Computed values

DFT (PBEsol) gives the (101) surface plane of Ti4Rh5Al (P4/mmm) (film thickness 8.6 Å) a mean density of states in a window of roughly ±0.2 eV centred on EF of 0.893 states/eV per atom.

DFT (PBEsol) predicts that the (100) surface of BaAgGa3 (I4mm) (4.5 Å film) (remark: doubtful) has a mean density of states in a window of roughly ±0.2 eV centred on EF of 0.674 states/eV per atom.

hybrid DFT (HSE06) predicts that the (110) surface plane of Nb3Ru4Al (P4/mmm) (film thickness 4.3 Å) has a mean density of states in a window of roughly ±0.2 eV centred on EF of 0.672 states/eV per atom.

DFT (PBEsol) gives AuAg (P-3m1) a mean density of states in a window of roughly ±0.2 eV centred on EF of 0.288 states/eV per atom and a ⟨vF⟩ of 12.54 10⁵ m/s.

hybrid DFT (HSE06) predicts that a sheet of Nb4GeSe8 (C2/m) (2 layers) has a mean density of states in a window of roughly ±0.2 eV centred on EF of 0.381 states/eV per atom.

hybrid DFT (HSE06) predicts that the (110) surface plane of WPt3Ni (C2/c) (film thickness 8.4 Å) has a mean density of states in a window of roughly ±0.2 eV centred on EF of 0.640 states/eV per atom.

WC gives the (110) surface plane of Pd5Sn (Cmme) (film thickness 6.8 Å) a mean density of states in a window of roughly ±0.2 eV centred on EF of 0.979 states/eV per atom.

DFT (PBEsol) gives the (100) surface plane of K2NiF4-type Sr2RuO4 (film thickness 3.8 Å) a mean density of states in a window of roughly ±0.2 eV centred on EF of 0.698 states/eV per atom.

DFT (PBEsol) predicts that Ti5Ru (P4/mmm) has a mean density of states in a window of roughly ±0.2 eV centred on EF of 1.374 states/eV per atom, a polycrystalline shear modulus in the Voigt-Reuss-Hill approximation of 61.18 GPa, a Young's modulus E in the Hill approximation of 160.0 GPa, an elastic tensor component C11 of 255.7 GPa, an elastic tensor component C12 of 79.08 GPa and an elastic tensor component C13 of 106.1 GPa.

hybrid DFT (HSE06) predicts that Ba2IrO6 (Fm-3m) has a mean density of states in a window of roughly ±0.2 eV centred on EF of 0.517 states/eV per atom.

r²SCAN+SOC predicts that the (110) surface plane of Hf3Zn2 (P4/mmm) (film thickness 6.8 Å) has a mean density of states in a window of roughly ±0.2 eV centred on EF of 0.878 states/eV per atom.

hybrid DFT (HSE06) gives VWSn (I4/mmm) a mean density of states in a window of roughly ±0.2 eV centred on EF of 0.586 states/eV per atom.